Compound; Symmetry; System; Functional; Remark; Result
4H-silicon carbide; -; As_Si-H_i pair, 4H polytype, charge +1, spin 1/2, on the quasi-cubic site of Si, about Cs symmetry, nucleus: Si with 4 C at 1.87 to 1.89 Å, 3.04 Å from the atom with the most spin, mean of 2 alike; HSE06; this charge is never the stable one; "net spin on the atom (in its Voronoi cell) 0.019 electrons; net s spin on the atom (in its PAW sphere) 0.003 electrons; net p spin on the atom (in its PAW sphere) 0.005 electrons; net d spin on the atom (in its PAW sphere) 0.004 electrons"
sinoite (disilicon dinitride oxide); -; Zn_Si, charge 0, spin 1, about C1 symmetry, nucleus: Si with 1 O at 1.61 Å and 3 N at 1.71 to 1.73 Å, 1.73 Å from the atom with the most spin; PBEsol on HSE06 geometries; -; net spin on the atom (in its Voronoi cell) -0.001 electrons
silicon-I; -; S_Si-O_i pair, charge +1, spin 1/2, about C1 symmetry, nucleus: Si with 4 Si at 2.35 to 2.36 Å, 3.65 Å from the atom with the most spin; DD-PBE0 on HSE06 geometries; -; net spin on the atom (in its Voronoi cell) 0.027 electrons
m-zirconium oxide; -; La_Zr, charge +2, spin 3/2, about C1 symmetry, nucleus: La with 7 O at 2.35 to 2.42 Å, part of the defect, 4.33 Å from the atom with the most spin; DD-PBE0 on HSE06 geometries; a lower, rearranged state exists; net spin on the atom (in its Voronoi cell) 0.039 electrons
beta-gallia; C2/m; C_i, charge +3, spin 1/2, about Cs symmetry, nucleus: Ga with 6 O at 1.87 to 2.16 Å, 2.56 Å from the atom with the most spin; r2SCAN on HSE06 geometries; this charge is never the stable one; net spin on the atom (in its Voronoi cell) 0.012 electrons
wurtzite AlN; P63mc; B on Al's site next to a vacancy of Al, charge 0, spin 3/2, about C1 symmetry, nucleus: Al with 4 N at 1.86 to 1.91 Å, 5.28 Å from the atom with the most spin; DD-PBE0 on HSE06 geometries; -; net spin on the atom (in its Voronoi cell) -0.002 electrons
ZB gallium(III) arsenide; -; V_Ga-H_i pair, charge -1, spin 1/2, about Cs symmetry, nucleus: Ga with 4 As at 2.43 to 2.47 Å, 2.43 Å from the atom with the most spin, mean of 2 alike; HSE06; probably depends on the cell's size; "net spin on the atom (in its Voronoi cell) 0.005 electrons; net s spin on the atom (in its PAW sphere) -0.003 electrons; net d spin on the atom (in its PAW sphere) 0.004 electrons"
alpha-quartz silicon dioxide; -; vanadium-for-Si substitution, charge 0, spin 1/2, about C2 symmetry, nucleus: V with 4 O at 1.76 to 1.77 Å, part of the defect and with the most spin; HSE06; -; "net spin on the atom (in its Voronoi cell) 0.921 electrons; net s spin on the atom (in its PAW sphere) 0.006 electrons; net p spin on the atom (in its PAW sphere) 0.004 electrons; net d spin on the atom (in its PAW sphere) 0.918 electrons"
m-hafnium dioxide; -; Na_Hf, charge -2, spin 1/2, about C1 symmetry, nucleus: Hf with 7 O at 1.94 to 2.28 Å, 2.1 Å from the atom with the most spin; r2SCAN on HSE06 geometries; this charge is never the stable one; net spin on the atom (in its Voronoi cell) -0.011 electrons
zincblende Si0.5Ge0.5; -; P_Ge-V_Si pair, an ordered alloy, charge -2, spin 1/2, about Cs symmetry, nucleus: Si with 4 Ge at 2.41 to 2.47 Å, 2.47 Å from the atom with the most spin, mean of 2 alike; DD-PBE0 on HSE06 geometries; -; net spin on the atom (in its Voronoi cell) 0.068 electrons
α-aluminium oxide; R-3c; F_O, charge 0, spin 1/2, about C2 symmetry, nucleus: F with 2 Al at 1.78 Å, part of the defect, 2.5 Å from the atom with the most spin; r2SCAN on HSE06 geometries; this charge is never the stable one; net spin on the atom (in its Voronoi cell) 0.163 electrons
HfZrO4; Pc; La on Hf's site, polar orthorhombic phase, Hf and Zr in alternate (001) planes, charge 0, spin 1/2, about C1 symmetry, nucleus: Hf with 7 O at 2.09 to 2.20 Å, 2.13 Å from the atom with the most spin; HSE06; "a lower, rearranged state exists; the defect's images may have set the spin's place"; "net spin on the atom (in its Voronoi cell) -0.007 electrons; net p spin on the atom (in its PAW sphere) -0.001 electrons; net d spin on the atom (in its PAW sphere) -0.007 electrons"
rutile SnO2; P42/mnm; Mg on Sn's site, charge 0, spin 1, about C2v symmetry, nucleus: Sn with 6 O at 2.05 to 2.08 Å, 4.82 Å from the atom with the most spin, mean of 4 alike; DD-PBE0 on HSE06 geometries; -; net spin on the atom (in its Voronoi cell) 0.000 electrons
β-silicon nitride; P63/m; Si_N-O_i pair, charge 0, spin 1/2, on the N site with 3 Si at a mean 1.74 Å, about C1 symmetry, nucleus: Si with 3 N at 1.75 to 1.78 Å and 1 Si at 2.27 Å, 2.27 Å from the atom with the most spin; HSE06; this charge is never the stable one; "net spin on the atom (in its Voronoi cell) 0.006 electrons; net s spin on the atom (in its PAW sphere) -0.004 electrons; net p spin on the atom (in its PAW sphere) -0.004 electrons; net d spin on the atom (in its PAW sphere) 0.004 electrons"
zircon-type hafnium orthosilicate; -; V_O-V_O pair, charge +1, spin 1/2, about C2v symmetry, nucleus: Si with 2 O at 1.66 Å, with the most spin; HSE06; -; "net spin on the atom (in its Voronoi cell) 0.406 electrons; net s spin on the atom (in its PAW sphere) -0.003 electrons; net p spin on the atom (in its PAW sphere) 0.097 electrons; net d spin on the atom (in its PAW sphere) 0.010 electrons"
InGaZnO4; P2/m; Hf on In's site next to a vacancy of Ga, Ga and Zn ordered in rows, charge -1, spin 1/2, on the In site with 6 O at a mean 2.19 Å, about C1 symmetry, nucleus: Hf with 7 O at 1.97 to 2.41 Å, part of the defect, 4.5 Å from the atom with the most spin; PBEsol on HSE06 geometries; -; net spin on the atom (in its Voronoi cell) 0.000 electrons